First-principles data

Task: estimate the DFT-PBEsol result for tetragonal Pd2AgGe [P4/mmm].
Answer: bulk modulus K 162 GPa

Task: estimate the SevenNet-0 (machine-learned potential) result for rhombohedral BaOsF6 [R-3m].
Answer: bulk modulus K 48 GPa

Q: What does MACE-MPA-0 (machine-learned potential) give for cubic TiCu4Cd [F-43m]?
A: The bulk modulus K is 112 GPa.

Task: estimate the SevenNet-l3i5 (machine-learned potential) result for trigonal HgMg7S6Se2 [P3m1].
Answer: bulk modulus K 52 GPa

Q: What does DFT-r2SCAN give for rhombohedral Na4CdAs2 [R-3m]?
A: The bulk modulus K is 23 GPa.

Task: estimate the SevenNet-l3i5 (machine-learned potential) result for rhombohedral CaInSbSe [R3m].
Answer: bulk modulus K 30 GPa

Task: estimate the bond-order (force field) result for tetragonal Cd2SeTe [P-4m2].
Answer: bulk modulus K 44 GPa

Task: estimate the PET-OMAD-S+D3(BJ) (machine-learned potential) result for Al7As5Sb2 [R3m].
Answer: bulk modulus K 66 GPa

Q: What does r²SCAN+rVV10 give for HgMoO4 [I41/a]?
A: The bulk modulus K is 107 GPa.

Q: What does vdW-DF3-opt2 give for hexagonal Ba2SrCl6 [P-62m]?
A: The bulk modulus K is 41 GPa.

Task: estimate the Stillinger-Weber (force field) result for monoclinic Cd5HgS5Se [Cm].
Answer: bulk modulus K 61 GPa

Task: estimate the DFT-PBEsol result for orthorhombic Co5Al6 [Immm].
Answer: bulk modulus K 171 GPa

Task: estimate the DFT-r2SCAN result for tetragonal LiCd2GaTe4 [I-42m] (on the lattice of LiCd2InTe4).
Answer: bulk modulus K 28 GPa

Q: What does DFT-r2SCAN give for rhombohedral KZrTe2 [R3m]?
A: The bulk modulus K is 37 GPa.

Q: What does SevenNet-l3i5 (machine-learned potential) give for orthorhombic V3WCo2Ge3 [Amm2] (remark: doubtful: it relaxed to a cell whose proportions differ from the given one's by over 8%)?
A: The bulk modulus K is 195 GPa.

Task: estimate the DFT-HSE06 result for rhombohedral CdSnCl6 [R-3].
Answer: bulk modulus K 23 GPa

Q: What does DFT-r2SCAN give for orthorhombic Cu2MnSnS4 (copper manganese tin sulfide) [Fmm2]?
A: The bulk modulus K is 73 GPa.

Task: estimate the MACE-MPA-0 (machine-learned potential) result for tetragonal NbRh2 [I4/mmm].
Answer: bulk modulus K 219 GPa

Task: estimate the DFT-PBEsol result for tetragonal V2Al [I4/mmm] (on the lattice of Nb2Al).
Answer: bulk modulus K 55 GPa

Task: estimate the MACE-MPA-0 (machine-learned potential) result for BaMn2PSb [I4mm].
Answer: bulk modulus K 54 GPa

Q: What does DFT-r2SCAN give for hexagonal YAgO2 [P63/mmc]?
A: The bulk modulus K is 116 GPa.

Task: estimate the SevenNet-l3i5 (machine-learned potential) result for PbCd2ZnSe4 [Pm].
Answer: bulk modulus K 39 GPa

Task: estimate the DFT-PBEsol result for MgLaAu2Zn2 [C2/m] (remark: doubtful: it relaxed to a cell whose proportions differ from the given one's by over 8%).
Answer: bulk modulus K 86 GPa

In experiments on Ge (P43212), the bulk modulus is 76 GPa (Ge-III, st12, pressure derivative fixed at 5, compression).
Task: estimate the DFT-PBEsol result for Ge [P43212].
Answer: bulk modulus K 60 GPa